At the PET-MAD-S 1.6 (machine-learned potential) level, LuGaO3 (space group R32) (remark: without LO-TO splitting) shows a maximum zone-center phonon frequency (no LO-TO splitting) of 635 1/cm.